Simulation summary

At the DFT-HSE06 level, a substitutional Ni impurity at the B site in cubic boron nitride (charge 0, spin 3/2, about Td symmetry, nucleus: Ni with 4 N at 1.79 Å, part of the defect and with the most spin) (remark: transition-metal guests' couplings missed their lab check; much of the isotropic part may be the PAW potential's error; the orbital term is left out, and may be large) shows a principal component of A(⁶¹Ni) with the smallest absolute value of 53.9 MHz, an intermediate-magnitude principal value of the ⁶¹Ni hyperfine tensor of 53.9 MHz, a largest-magnitude eigenvalue of the nickel-61 hyperfine coupling tensor of 53.9 MHz and a core-polarization component of the isotropic ⁶¹Ni HFCC of 50.2 MHz.